Calculated properties

Al2LaSbO6 (P4/mmm, tetragonal), 1/1 SL; r²SCAN (remark: doubtful); hole effective mass (harmonic mean over directions): 1.139 m₀
ordered Ba0.5Sr0.5TiO3 (P4/mmm, tetragonal), 1/1 SL; PBE (remark: doubtful); hole effective mass (harmonic mean over directions): 1.144 m₀
BaSrZnMoO6 (F-43m, cubic), 1/1 SL; LDA (remark: doubtful); hole effective mass (harmonic mean over directions): 0.709 m₀
ordered CdSe0.5Te0.5 (P-4m2, tetragonal); WC; hole effective mass (harmonic mean over directions): 0.113 m₀
ordered Ta0.5Nb0.5N (Imm2, orthorhombic), 3/3 SL; LDA; hole effective mass (harmonic mean over directions): 0.186 m₀
AsSI (Pnma); rev-vdW-DF2; hole effective mass (harmonic mean over directions): 0.509 m₀
ordered Mg0.5Zn0.5Te (P-4m2, tetragonal); PBEsol; hole effective mass (harmonic mean over directions): 0.281 m₀
Cs2CdPbF6 (Fm-3m), 1 + 1 superlattice; PBEsol; hole effective mass (harmonic mean over directions): 0.838 m₀
HfGeZr2O8 (P1, triclinic), 1/1 SL; r²SCAN (remark: doubtful); hole effective mass (harmonic mean over directions): 1.832 m₀
Al3Ga3P2As4 (P-4m2, tetragonal), 1/1 SL; PBE+D3; hole effective mass (harmonic mean over directions): 0.182 m₀
tetragonal PbTiO3 (P4mm); PBEsol (remark: doubtful: it relaxed to a cell whose proportions differ from the given one's by over 8%); hole effective mass (harmonic mean over directions): 0.466 m₀
ordered Sc0.5Al0.25Ga0.25N (P2/m, monoclinic), 2/2 SL; PBE; hole effective mass (harmonic mean over directions): 0.419 m₀